Computed values

MACE-MPA-0 (machine-learned potential) gives rhombohedral LaPdCuGa (space group #160) a lowest optical phonon at the zone centre (negative if imaginary) of 63.11 cm⁻¹.